{"compound": "HgAgCsTe2", "space_group": "Pnma", "system": "non-spin-polarized", "method": "r²SCAN+rVV10", "shear modulus [GPa]": 12.8, "Young's modulus [GPa]": 34.2}
{"compound": "P2-type Mg2K2TeO6", "method": "r²SCAN+rVV10", "shear modulus [GPa]": 45, "Young's modulus [GPa]": 114}
{"compound": "Ni3Co5B7", "space_group": "Pmm2", "method": "r2SCAN", "shear modulus [GPa]": 136.5, "Young's modulus [GPa]": 352}
{"compound": "CdNaKTe2", "space_group": "P-1", "method": "PBE", "shear modulus [GPa]": 6, "Young's modulus [GPa]": 15}
{"compound": "BeCoLaSi2", "space_group": "I-4m2", "method": "r2SCAN", "shear modulus [GPa]": 77, "Young's modulus [GPa]": 188}
{"compound": "CdPdTi4", "space_group": "P4/mmm", "method": "r2SCAN", "shear modulus [GPa]": 50, "Young's modulus [GPa]": 133}
{"compound": "V2MgB6", "space_group": "P6/mmm", "method": "r2SCAN", "shear modulus [GPa]": 235, "Young's modulus [GPa]": 532}
{"compound": "Al2Hf", "space_group": "P6/mmm", "method": "r2SCAN", "shear modulus [GPa]": 75, "Young's modulus [GPa]": 187}